Calculated properties

When trigonal Cd3 P2 (P-3m1, #164) is calculated with PET-MAD-S 1.6 (machine-learned potential) (remark: without LO-TO splitting), the top zone-centre optical mode is 247 1/cm. We ran DFT (PBEsol) on orthorhombic ordered Sn0.25Si0.75 (Fmm2, #42) (remark: without LO-TO splitting) and found that its top zone-centre optical mode is 468 1/cm.